Computed values

hybrid DFT (HSE06) predicts that NiAs-type NbS (+2% strain along the [1-100] axis, no transverse cell relaxation) has a theoretical energy band gap of 0.0 eV.